First-principles data

CdI2-type SiS2 (P-3m1) was studied in PBEsol+D3(BJ), where its min. optical phonon freq. at Γ (imag. as negative) equals 251.8 cm^-1.

monoclinic Al₂CuSiSr (C2) was studied in DFT-HSE06, where its atomic volume equals 20 Å3/atom.

Within DFT-PBEsol, tetragonal CdGeK₂Se₄ (I-42m) is found to have an elastic-constant Debye temperature T_D of 183.0 K.

Within DFT-HSE06, tetragonal AuPt₂Zn₃ (P4/mmm) is found to have a single-crystal elastic constant C33 of 167.4 GPa, a single-crystal elastic constant C44 of 57.42 GPa, a Poisson's ratio from the Hill-averaged bulk and shear moduli of 0.367, a longitudinal sound velocity v_l (polycrystalline) of 3.845 km s⁻¹, an aggregate shear-wave velocity V_S of 1.762 km s⁻¹ and an elastic-constant Debye temperature T_D of 240.5 K.

Within vdW-DF, trigonal HfMo₂O₈ (P-3m1) (biaxially strained by -3.6% in the (0001) plane) is found to have a strain energy E_s of 15.57 meV atom⁻¹ and an average in-plane stress (σ_xx + σ_yy)/2 (tensile > 0) of -4.114 GPa.

Within DFT-r2SCAN, hexagonal GeMn₃ ((0001) biaxial strain, ε_∥ = +2.4%, ε_⊥ = 0) is found to have a total magnetic moment per atom of 2.7 μB per atom. Experiment gives unstrained GeMn3 (D0_22, I4/mmm) a saturation moment per atom of 0.23 μB (298 K, composition Mn3.4Ge).

Within DFT-HSE06, hexagonal MgS₂Sn (P6₃mc) is found to have a calculated VBM–CBM gap of 1.7 eV.

rhombohedral AlBa₂Co (R3m) was studied in r2SCAN+rVV10, where its electronic density of states near the Fermi level (within about 0.2 eV) equals 1.120 states/eV per atom and its Fermi-surface average of v_F equals 2.048 10⁵ m/s.